Calculated properties

crystal & space group & system & functional & minimum interatomic distance r$_{min}$ for H-H pairs [angstrom] & smallest separation between any hydrogen atom and its nearest nitrogen neighbour [angstrom] & smallest separation between any hydrogen atom and its nearest tantalum neighbour [angstrom] & minimum interatomic distance r$_{min}$ for N-N pairs [angstrom] & smallest separation between any nitrogen atom and its nearest tantalum neighbour [angstrom] & minimum interatomic distance r$_{min}$ for Ta-Ta pairs [angstrom] \\
\hline
Ta2N & P-3m1 & randomly placed H atoms on N sites, 3.0 per 100 lattice sites, or 9% of the N sites & GGA-PBEsol & 2.92 & 3.02 & 2.11 & 3.03 & 2.13 & 2.93 \\